Within r²SCAN+rVV10, the band of the bend of SiH bonded to Ge and two Si (2 modes per cell) beside the reacting site before the step GeH4(g) → GeH3* + H* (at two bonded surface atoms (bare Ge and bare Ge)) on otherwise H-passivated (110) surface of Si (supercell cross-section 1.3 nm²) is found to have a harmonic wavenumber of the band's lowest mode of 609 cm-1 and a harmonic wavenumber of the band's highest mode of 639 cm-1. Within r²SCAN+rVV10, the band of the antisymmetric C-H stretch of CH3 bonded to N (the lower in wavenumber of 2 such; 7 modes per cell) at the reacting site after the step O-H* + Mo(NMe2)4 → O-Mo(NMe2)3* + HNMe2 on hydroxylated α-cristobalite SiO2(101) (single silanols, 4.9 OH/nm²) (supercell cross-section 1.6 nm²) (remark: such values missed their lab check in r2SCAN+rVV10; the product may have lower forms) is found to have a harmonic wavenumber of the band's lowest mode of 3000 cm-1 and a harmonic wavenumber of the band's highest mode of 3048 cm-1.